- AlB2-type TiB2 (P6/mmm), +1.2% biaxial strain in the (10-10) plane: r²SCAN density of states within about 0.2 eV of the Fermi level 0.135 states/eV per atom, energy relative to the unstrained cell 4.875 meV/atom, mean in-plane stress, positive in tension 7.457 GPa